{"formula": "HgV2O6 (mercury vanadium oxide)", "sg": "C2/m, #12", "xc": "hybrid DFT (HSE06)", "E_form [eV per atom]": -1.95}
{"formula": "Sr-La-Cu-In compound SrLaCuIn", "sg": "F-43m, #216", "xc": "r2SCAN-L", "E_form [eV per atom]": -0.26}
{"formula": "Na2SnGeCl6", "sg": "R3", "xc": "PET-MAD-S 1.6 (machine-learned potential)", "E_form [eV per atom]": -1.45}
{"formula": "Cd4Sn2SeTe5", "sg": "P3m1", "xc": "DFT-LDA", "remark": "doubtful: it includes the strain energy of another functional's geometry", "E_form [eV per atom]": -0.27}
{"formula": "Cd2Hg2SeS2Te", "sg": "Pm, #6", "xc": "PET-MAD-S 1.6 (machine-learned potential)", "E_form [eV per atom]": -0.48}
{"formula": "Cu2TlAlTe4 (copper thallium aluminum telluride)", "sg": "I-42m, #121", "xc": "PET-OMAD-S+D3(BJ) (machine-learned potential)", "E_form [eV per atom]": -0.08}
{"formula": "Ag2PbTiS2Se2", "sg": "C2", "xc": "hybrid DFT (HSE06)", "remark": "doubtful: it relaxed to a cell whose proportions differ from the given one's by over 8%", "E_form [eV per atom]": -0.65}
{"formula": "Ga3AlNAs3", "sg": "Amm2, #38", "xc": "DFT (r2SCAN)", "E_form [eV per atom]": -0.29}
{"formula": "Ag3SbTe4", "sg": "I-42m, #121", "xc": "optB88-vdW", "E_form [eV per atom]": 0.02}
{"formula": "LaRu2B2 (lanthanum ruthenium boride)", "sg": "I4/mmm, #139", "xc": "DFT (PBEsol)", "E_form [eV per atom]": -0.43}
{"formula": "Cs2S (cesium sulfide)", "sg": "Fm-3m, #225", "xc": "MS0", "E_form [eV per atom]": -1.16, "experiment": "Cs2S (Pnma): formation enthalpy -339 kJ/mol (298 K)"}
{"formula": "TiV2Sb (titanium vanadium antimonide)", "sg": "Ama2, #40", "xc": "DFT (r2SCAN)", "E_form [eV per atom]": -0.30}